Computed values

- Ti4Co5Ni intermetallic (P4/mmm): PET-OMat-S (machine-learned potential) volume 12.7 Å³ per atom